Relaxed structures from a DFT study of interstitial H near the interface of HfO2 on In-terminated InAs(001)

They can include metastable forms and reference structures, such as a clean host or a free molecule. Learned potentials proposed many of the starting structures, and made any amorphous part.

A periodic cell (As80H5Hf84In96O190, charge -1), relaxed in HSE06:
455
Lattice="12.2171 12.2171 0 -12.2171 12.2171 0 -0.5656 0.4822 28.2393" pbc="T T T"
In -6.456 9.622 0.003
O 0.829 12.938 -0.001
O -11.342 12.969 0.052
In -0.193 2.768 0.244
In -0.222 14.986 0.221
In -6.309 15.509 0.218
In 5.895 15.505 0.225
In -3.61 6.878 0.427
In -3.622 19.108 0.403
In -2.942 11.895 0.515
In 9.299 11.898 0.454
In -9.345 12.358 0.724
In 2.841 12.37 0.672
In 2.723 6.534 0.774
In 2.708 18.753 0.791
As -1.578 20.181 1.611
As 1.198 4.632 1.74
As -4.858 4.908 1.738
As -1.575 7.941 1.654
As 1.18 16.84 1.733
As -4.851 17.136 1.73
As -4.872 10.781 1.835
As 7.35 10.794 1.777
As -7.713 8.022 1.875
As 4.506 8.031 1.865
As -1.841 13.841 1.876
As 10.374 13.831 1.86
As -7.647 13.917 1.933
As 4.548 13.902 1.916
As 1.326 10.73 2.017
As 1.321 22.939 2.027
In -0.319 6.221 3.237
In 9.012 9.294 3.245
In -0.338 18.454 3.208
In 2.894 3.245 3.262
In -3.199 9.282 3.282
In -3.366 15.521 3.276
In 2.882 15.456 3.254
In 8.852 15.505 3.271
In -6.343 6.343 3.38
In 5.88 6.352 3.372
In -6.264 12.342 3.449
In 5.959 12.332 3.417
In -0.208 12.355 3.375
In 12.004 12.355 3.371
In 2.891 9.298 3.502
In 2.886 21.508 3.509
As 1.35 1.716 4.814
As -1.787 4.725 4.835
As 4.34 4.795 4.849
As 1.274 7.695 4.835
As 1.351 13.934 4.821
As -1.788 16.964 4.831
As 4.329 17 4.847
As 1.255 19.909 4.825
As -4.745 7.82 4.869
As 7.484 7.833 4.85
As 10.441 10.842 4.862
As -1.77 10.852 4.879
As 7.44 13.936 4.881
As -4.777 13.956 4.893
As -7.813 10.862 4.978
As 4.425 10.857 4.968
In -0.188 3.222 6.338
In -0.202 9.299 6.341
In -0.189 15.458 6.328
In -0.213 21.516 6.34
In -3.273 6.264 6.386
In 2.808 6.261 6.415
In -6.263 9.326 6.431
In 5.977 9.326 6.43
In -9.389 12.42 6.396
In -3.257 12.404 6.402
In 2.849 12.418 6.385
In 8.962 12.384 6.396
In -6.352 15.476 6.374
In 5.868 15.462 6.358
In -3.273 18.499 6.386
In 2.787 18.473 6.4
As -1.689 1.679 7.875
As 1.271 4.761 7.941
As -1.731 7.79 7.893
As 4.395 7.79 7.887
As 1.358 10.817 7.862
As -1.697 13.936 7.872
As -7.89 13.969 7.92
As 4.347 13.955 7.918
As -4.836 17.014 7.905
As 7.385 16.985 7.896
As -1.724 20.004 7.907
As 4.349 20.014 7.876
As 1.33 23.04 7.875
As 7.486 10.849 7.973
As -4.755 10.867 7.957
As 1.273 16.977 7.952
In -3.229 3.241 9.328
In -0.181 12.354 9.344
In -3.235 15.498 9.338
In 2.904 9.319 9.422
In -6.363 12.399 9.388
In 5.881 12.395 9.394
In 5.838 18.504 9.421
In 2.864 21.538 9.435
In -0.197 24.55 9.402
In 2.806 3.263 9.476
In -0.221 6.326 9.481
In 5.863 6.298 9.481
In -3.23 9.288 9.458
In 2.828 15.475 9.463
In -0.216 18.54 9.501
In -3.209 21.493 9.495
As 7.46 13.943 10.815
As -4.791 13.978 10.79
As 1.249 1.704 10.935
As -1.812 4.795 10.927
As -1.588 10.771 10.904
As 1.285 13.891 10.903
As 4.27 4.853 11.024
As -4.863 7.806 10.952
As 1.356 7.852 10.988
As -7.821 10.838 10.95
As 4.442 10.818 10.952
As -1.803 17.022 10.971
As 4.31 17.049 11.006
As -4.798 20 11.033
As 1.337 20.067 11.037
As -1.57 22.936 10.987
In -3.259 12.334 12.133
In 8.954 12.282 12.202
In -6.266 15.534 12.322
In 6.013 15.546 12.329
In -0.3 3.259 12.426
In -9.412 12.371 12.379
In 2.859 12.368 12.364
In -0.278 15.419 12.385
In -3.332 6.318 12.485
In -6.299 9.342 12.558
In -0.017 9.413 12.629
In 5.966 9.352 12.597
In -3.284 18.512 12.612
In 2.812 18.575 12.631
In 2.74 6.357 12.662
In -0.006 21.587 12.759
As -7.771 13.924 13.681
As -1.975 13.91 13.739
As 4.52 13.901 13.666
As 10.239 13.92 13.747
As -4.574 10.895 13.837
As -1.639 7.728 13.889
As 7.73 10.801 13.94
As 1.266 16.836 13.996
As 1.155 4.697 14.1
As -4.892 16.932 14.111
As 7.386 16.935 14.115
As -7.902 7.955 14.187
As 4.298 7.956 14.165
As -10.692 11.049 14.245
As 1.535 11.04 14.181
As -1.621 19.899 14.166
In -6.268 12.395 15.146
In 6.01 12.36 15.128
In -9.199 15.426 15.238
In 3.108 15.406 15.212
In -0.383 0.429 15.316
In -0.363 12.608 15.274
In -2.815 9.549 15.358
In -3.672 15.015 15.467
In 8.561 14.962 15.523
In -0.643 17.803 15.51
In -6.643 18.311 15.496
In 5.63 18.309 15.502
In -0.843 5.684 15.569
In -2.77 21.68 15.715
In 3.234 9.701 15.94
O -1.026 10.654 15.895
In -8.937 9.727 15.976
O 3.91 4.913 16.079
O -2.068 16.388 16.079
O 3.94 17.13 16.055
O -1.115 23.022 16.063
O -2.13 4.13 16.168
O -7.057 10.825 16.234
O 5.148 10.824 16.223
O -5.566 13.942 16.426
O 6.699 13.924 16.437
O -9.473 13.964 16.619
O 2.686 13.973 16.578
H -1.367 7.041 16.663
O -0.118 1.945 16.82
H -3.76 9.264 16.78
O -0.177 14.13 16.804
H 8.244 9.323 16.934
O 9.439 13.912 17.193
O -2.866 14.063 17.168
O 1.56 9.203 17.28
O 1.62 21.503 17.329
O 5.636 6.331 17.64
O 5.638 18.549 17.643
O -1.278 20.576 17.584
O -3.786 6.459 17.673
Hf -0.22 10.198 17.707
O -0.401 17.616 17.684
O -3.756 18.771 17.65
O -0.373 5.141 17.813
O -8.03 9.052 17.825
O 4.129 9.064 17.802
Hf -1.499 15.463 17.8
Hf -0.23 22.334 17.762
Hf -1.445 3.21 17.861
Hf 1.457 13.913 18.022
Hf 3.879 5.295 18.094
Hf -10.722 13.894 18.06
Hf 3.893 17.52 18.068
O -1.643 8.735 18.235
Hf -6.428 10.352 18.187
Hf 5.687 10.367 18.177
O -1.93 11.223 18.344
O -4.583 11.343 18.259
O -11.379 11.93 18.338
O 0.87 11.915 18.268
Hf -6.381 14.045 18.263
Hf 5.863 14.044 18.274
O -7.502 15.599 18.339
O 4.713 15.586 18.306
Hf -1.973 6.61 18.477
O 7.553 11.392 18.519
O -7.236 12.27 18.524
O 4.938 12.299 18.491
Hf -1.953 18.948 18.504
O 2.314 3.901 18.591
O 10.14 10.893 18.622
O 2.297 16.15 18.552
O 2.315 6.529 18.723
Hf -3.198 12.743 18.737
O 2.327 18.771 18.697
O -5.11 8.882 18.845
Hf 9.098 12.714 18.795
Hf -5.106 6.8 19.028
O 6.923 8.888 18.979
Hf -5.114 19.034 18.983
Hf 2.581 8.677 19.085
O -2.456 16.818 19.127
Hf 2.643 20.902 19.098
O -2.475 4.57 19.183
Hf -3.164 9.775 19.242
O 0.121 15.313 19.175
O 0.164 2.986 19.264
O 7.573 14.235 19.269
O -4.688 14.268 19.27
Hf 0.793 17.388 19.436
Hf 0.797 5.109 19.481
O -2.192 14.346 19.631
O 0.546 9.618 19.654
Hf 8.648 9.97 19.726
O 2.938 10.603 19.748
O -9.563 13.497 19.7
O 2.63 13.53 19.661
O 10.049 14.324 19.662
O 0.5 21.834 19.696
O -9.263 10.578 19.813
O -0.419 6.816 19.934
O -3.226 7.585 19.917
O -3.187 20.004 19.861
O 4.375 17.351 20.044
O -0.446 19.082 19.981
O -4.977 5.054 20.123
O 4.38 5.136 20.067
O -4.963 17.309 20.076
O -7.845 7.943 20.23
O 4.331 7.93 20.194
O -6.776 10.434 20.236
O 5.365 10.468 20.24
Hf 3.494 15.448 20.219
Hf -8.694 15.436 20.254
Hf -3.739 15.73 20.3
Hf 8.473 15.699 20.341
Hf -10.953 11.495 20.434
Hf 1.241 11.474 20.412
Hf 4.253 12.137 20.449
O -7.135 14.103 20.438
O 5.071 14.124 20.422
O -3.148 11.669 20.505
Hf -7.915 12.108 20.478
O -0.44 12.535 20.54
O -0.456 24.717 20.622
O 9.016 11.841 20.744
O 2.186 4.859 21.039
O 2.16 17.127 20.983
Hf -0.663 2.352 21.135
O 1.83 7.842 21.105
O -1.99 9.486 21.071
Hf -0.671 14.585 21.076
O 1.858 20.068 21.122
Hf -0.083 8.377 21.195
O -1.985 21.746 21.244
Hf -0.034 20.636 21.278
O -0.275 4.522 21.404
Hf 3.456 6.515 21.423
O -0.28 16.751 21.378
Hf 3.488 18.734 21.427
O -5.36 7.321 21.472
Hf 5.611 8.913 21.501
O -5.336 19.534 21.471
Hf -6.585 8.942 21.59
O 7.676 9.768 21.704
O -9.53 12.169 21.849
O 2.653 12.165 21.817
O 1.228 14.74 21.823
O 1.224 2.505 21.893
O -6.381 12.351 21.934
O 5.803 12.356 21.909
O -2.488 3.236 22.002
Hf -3.379 8.021 21.984
O -4.574 9.748 21.972
Hf -1.712 11.507 21.969
O -5.228 15.517 22.029
O -2.492 15.457 21.965
O -3.334 18.078 22.045
Hf -3.335 20.177 22.011
O -3.354 5.875 22.113
O 0.361 10.44 22.139
Hf 10.573 11.498 22.097
O 6.98 15.5 22.056
O 0.415 22.652 22.196
Hf -5.304 5.31 22.334
O -8.454 15.094 22.3
O 3.724 15.116 22.267
Hf -5.315 17.534 22.32
O -7.218 17.848 22.533
O 5.004 17.812 22.526
O -1.368 7.486 22.63
Hf -6.667 14.171 22.625
Hf 5.508 14.186 22.599
O -1.052 1.149 22.732
O -1.047 13.362 22.66
O -1.353 19.67 22.659
Hf -1.664 5.101 22.806
O -7.969 8.029 22.836
O 4.208 8.072 22.776
Hf -1.648 17.311 22.796
Hf 1.416 4.455 22.909
Hf 1.43 16.677 22.868
O -3.268 12.339 23.142
O 5.569 10.113 23.231
Hf -5.078 11.364 23.232
Hf 7.141 11.41 23.172
Hf -9.858 13.661 23.246
Hf 2.313 13.666 23.208
O 2.722 5.891 23.326
O -6.764 10.179 23.27
O 2.736 18.095 23.311
O 9.024 12.248 23.432
O 0.07 5.643 23.828
O 0.088 17.831 23.817
Hf -2.44 14.154 23.884
O -3.594 8.028 24.01
O -1.467 10.64 23.973
Hf 9.835 14.162 23.999
O -3.614 20.282 23.973
O -1.117 3.509 24.13
O -8.111 13.259 24.143
O -5.503 13.304 24.146
O 4.066 13.268 24.096
O 6.685 13.282 24.094
O -1.161 15.722 24.104
O -1.38 22.834 24.064
O 1.917 3.161 24.345
Hf 0.632 10.596 24.314
O 1.876 15.367 24.314
O -5.326 17.562 24.336
O -5.369 5.348 24.367
Hf 4.503 6.165 24.435
O -11.182 12.642 24.374
O 1.015 12.635 24.354
Hf 4.538 18.374 24.43
Hf 0.722 22.813 24.402
Hf 4.22 9.27 24.545
Hf -7.966 9.254 24.618
O -2.385 5.716 24.691
O 0.361 8.604 24.705
O 2.67 10.559 24.713
O -2.383 17.959 24.674
O 0.381 20.805 24.721
Hf -1.634 7.816 24.785
O -9.493 10.564 24.785
Hf -1.63 20.052 24.806
O -3.813 15.235 24.92
O 8.38 15.234 24.909
O 7.739 10.533 24.974
O -4.394 10.557 25.014
O -6.439 7.842 25.086
O 5.74 7.832 25.05
O 3.176 7.661 25.271
O 3.192 19.844 25.301
O -8.078 16.784 25.443
O 4.122 16.762 25.411
O -1.637 13.161 25.453
O 10.634 13.165 25.543
Hf -0.633 4.813 25.716
Hf -4.698 8.579 25.732
Hf 7.465 8.575 25.712
Hf 9.599 11.2 25.665
Hf -0.641 17.021 25.691
Hf -2.52 11.188 25.762
Hf -3.969 4.874 25.882
Hf -3.964 17.093 25.869
O 4.999 10.442 26.045
Hf -8.28 12.266 26.039
Hf 3.884 12.251 25.988
Hf -5.176 14.034 25.998
Hf 6.989 14.038 25.959
O -2.531 21.348 26.044
Hf 1.328 7.392 26.106
O -2.473 9.112 26.074
O -7.167 10.442 26.097
Hf 1.338 19.584 26.121
O 1.375 5.355 26.177
O -0.686 6.816 26.243
Hf 0.286 13.241 26.249
O 1.361 17.548 26.181
O -0.689 19.028 26.238
Hf 2.542 3.691 26.306
O -0.01 11.113 26.252
Hf -11.873 13.231 26.305
Hf 2.536 15.891 26.277
O 0.21 23.34 26.344
O 2.389 13.646 26.512
O -9.781 13.664 26.538
O 0.278 3.136 26.583
O -4.117 6.748 26.643
O 0.24 15.336 26.552
O -4.132 18.976 26.619
O -3.96 12.7 26.712
O 8.209 12.71 26.66
O -6.905 13.475 26.735
O 5.261 13.463 26.675
O -2.175 4.332 26.976
O -5.302 15.87 26.985
O 6.896 15.852 26.981
O -2.175 16.566 26.973
H 2.865 6.729 27.427
H 2.856 18.91 27.452
O -5.28 8.898 27.681
O 6.893 8.898 27.652
O 10.071 11.169 27.682
O 0.983 8.465 27.758
O -2.164 11.139 27.783
O 0.98 20.664 27.765
O -8.69 11.501 27.9
O 3.485 11.492 27.856
O -8.824 16.299 28.001
O 3.385 16.265 27.972
In -0.429 9.999 28.223
In 5.16 10.114 28.206
In -0.405 22.253 28.195
